First-principles data

crystal & space group & system & method & remark & result \\
\hline
CaFe2P2 (001) surface & I4/mmm & outermost layer a half layer of Ca, subsurface P & r2SCAN & - & perpendicular relaxation of the outermost calcium atoms away from the slab's central plane -0.41 Å \\
Hf3Zn3N & Fd-3m & dilute Co solute & r2SCAN & it replaces Zn & solution energy E_sol at solute saturation 0.15 eV; volume change ΔV -2.5 Å³ per solute atom; magnetic moment of the solute atom 1.1 Bohr magnetons \\
SrV2O5 & Pmmn & - & r2SCAN+U & - & atomic volume 13.3 Å3/atom \\
alpha-NiMoO4 (11-1) surface & C2/m & outermost layer 2 O, subsurface O, from the bulk band edges & HSE06 & - & CBM depth below vacuum 3.69 eV \\
YAuS2 & R-3m & Mg_Y & HSE06 & - & E(0/-) - E_VBM 0.08 eV; E_CBM - E(0/-) 2.67 eV \\
LaV3O9 & P21/m & Cr on V's site, site 4f at 0.44 0.57 0.3 & r2SCAN with HSE06 band edges & - & unpaired-electron count n_unp at a net charge of +1 0.00; unpaired-electron count n_unp at a net charge of 0 1; unpaired-electron count n_unp at a net charge of -1 2 \\
MoTe2 & P-6m2 & neutral V_Te, 2h site at (1/3, 2/3, 0.06), Te-rich conditions & r2SCAN+rVV10 & - & unrelaxed formation energy E_f 3.05 eV; change in net magnetic moment 0.0 Bohr magnetons \\
MgZnSe2 & Pna21 & Li on Zn's site, in the growth that favours it most & r2SCAN+rVV10 with HSE06 band edges & further charges may be stable & formation energy (charge +1, Fermi level at VBM) 1.39 eV; formation energy (charge 0, Fermi level at VBM) 1.05 eV; formation energy (charge -1, Fermi level at VBM) 1.60 eV \\
Sr3WO6 & R-3 & C_O, 18f lattice site located at 0.03, 0.18, 0.41 & HSE06 & further charges may be stable & E(4+/3+) - E_VBM 0.66 eV; E_CBM - E(4+/3+) 4.08 eV; E(3+/2+) - E_VBM 1.91 eV; E_CBM - E(3+/2+) 2.82 eV; E(2+/+) - E_VBM 3.04 eV; E_CBM - E(2+/+) 1.70 eV \\
Zn0.767Mg0.233SiAs2 & I-42d & random alloy & HSE06 & - & calculated energy band gap 1.79 eV \\
Fe7Co2 & P-3m1 & neutral Fe vacancy, site 1a at 0 0 0, Fe-rich & r2SCAN & - & ΔEf 1.63 eV \\
Ca10Pt7Si3 & P63/mcm & (0001) surface, ending in 2 Ca over 3 Pt & r2SCAN & - & work function φ 2.64 eV \\
B3 BeTe & - & V_Te migration, ion charge: -2, path: the easiest & r2SCAN on a learned potential's paths & - & migration barrier 2.27 eV \\
Ag2Al2SeS3 & C2 & Se vacancy & HSE06 & - & E(2+/0) - E_VBM 1.13 eV; E_CBM - E(2+/0) 1.78 eV; E(0/-) - E_VBM 2.32 eV; E_CBM - E(0/-) 0.60 eV; E(-/2-) - E_VBM 2.91 eV; E_CBM - E(-/2-) 0.00 eV \\
Pt2Sn3 & P63/mmc & Pt and Sn on each other's sites, charge: 0 & r2SCAN & - & defect formation energy E_form of a closely spaced antisite pair 2.12 eV \\
ZnGa3ON3 & P1 & self-trapped electron & r2SCAN & no self-trapped carrier was found & trapping energy 0.00 eV \\